Computed values

triclinic NiAlMo2O8 (space group P1, no. 1) was studied in r2SCAN+U, where its total magnetic moment per atom equals 0.00 μ_B/atom.
melilite-type Ho2Be2SiO7 was studied in DFT-r2SCAN, where its mass density equals 6.52 g/cm3 and its energy relative to competing phases equals -17 meV atom⁻¹.
Within DFT-r2SCAN, tetragonal Li2HgSiO4 (space group I-42m, no. 121) is found to have a total (electronic + ionic) dielectric constant of 11.7.
Within DFT-r2SCAN, orthorhombic Sn(PO4)F (space group Pnma, no. 62) is found to have a mass density of 4.31 g/cm3, an energy relative to competing phases of -5 meV atom⁻¹ and a crystal binding energy relative to isolated atoms of 4.99 eV/atom.
AuInTe2 (space group Ibam) was studied in ensemble Monte Carlo (on r2SCAN's valleys corrected by HSE06) (remark: with imaginary phonons left out), where its drop in electron drift velocity from its peak to its value at twice the peak field equals 24 %, its maximum of the electron velocity–field curve equals 0.77 10⁷ cm/s, its applied field needed to bring electrons to 90% of their highest drift velocity equals 9.4 kV/cm, its Monte Carlo electron mobility along the field equals 930 cm² V⁻¹ s⁻¹, its field E_peak of maximum electron drift velocity equals 14 kV/cm and its average electron velocity over the first 50 nm at 100 kV/cm equals 2.11 10⁷ cm/s.
tetragonal Sr2ZrPt7Ge3 (space group I-4m2, no. 119) was studied in DFT-r2SCAN, where its heat of formation equals -0.94 eV/atom.
tetragonal NaGdCu2F8 (space group I422, no. 97) was studied in Boltzmann equation in the hybrid HSE06, where its coherence fraction κ_C/κ_L at 300 K (HSE06, BTE) equals 24.22 % and its mean phonon Γ/ω (HSE06, 300 K) equals 5.4 %.
Within r2SCAN+rVV10, orthorhombic CsKSe3 (space group Cmc21, no. 36) is found to have a shear modulus of 10 GPa and an elastic modulus (E) of 25 GPa.
Within DFT-r2SCAN, cubic AgCd7 (space group Fm-3m, no. 225) is found to have a mass density of 8.93 g/cm3, an energy relative to competing phases of 38 meV atom⁻¹ and a density of states at the Fermi level of 0.35 per eV per atom.
Within r2SCAN, of the electrons alone, at long wavelengths, monoclinic CsHg2Cl5 (space group P21/m, no. 11) is found to have a n_max − n_min of 0.138 and a refractive index (RI) of 1.841.
foordite tin niobate was studied in HSE06, with a core hole, where its maximum O 1s XPS binding-energy difference ΔBE between sites (HSE06) equals 0.11 eV.
cristobalite-type phosphoryl nitride (space group I212121, no. 24) (element: N, hole: whole) was studied in r2SCAN, with a whole hole, where its first-inflection energy of the nitrogen K absorption edge with a full 1s core hole equals 401.1 eV, its full-core-hole first-peak position in N 1s XAS equals 401.6 eV, its absorption cross-section at the first N K-edge peak with a full core hole equals 1.849 Mb and its energy of the strongest N K-edge peak (full core hole) equals 401.6 eV.